* amorphous SiO2 surface bearing 4.1 OH groups per nm², reaction O-H* + (O)2InMe* → (O)3In* + CH4 (later ligand exchange; following O-H* + InMe3 → O-InMe2* + CH4 and then O-H* + O-InMe2* → (O)2InMe* + CH4; the grafted In is bonded to two O of the surface), slab model with a 1.45 nm² lateral cell: r²SCAN+rVV10 (remark: one patch of a glass that a learned potential made) zero-point contribution to the forward activation energy, from the start of the path -0.14 eV
* (001)-(2×1) surface of Si, clean away from the reaction site, reaction H* + H* → H2(g) (recombinative desorption) at the two atoms of one dimer (Si-H and Ge-H), slab model with a 2.36 nm² lateral cell: r²SCAN+rVV10 (remark: other bonds change too; the surface rearranged as it relaxed) ZPE contribution to the activation energy -0.10 eV, zero-point energy correction to the reaction energy to the separated products -0.16 eV
* mono-Cl-terminated Si(111), one Cl per top-layer Si, etch step H(g) → H (on the site's own Si), with the surface's Si-Si (the named bond) parted (the first reaction of H• near the Si-Si back bond of (*Si)2SiCl2; once the site has reacted with 1 Cl2), periodic surface cell, 1.15 nm² in area: r²SCAN+rVV10 (remark: an adsorbed atom starts beneath the surface; includes the strain of a crowded layer) ZPE correction to the activation energy from the adsorbed state 0.02 eV, difference in zero-point vibrational energy between the transition state and the separated reactants 0.04 eV, zero-point correction to the adsorption energy before reaction 0.03 eV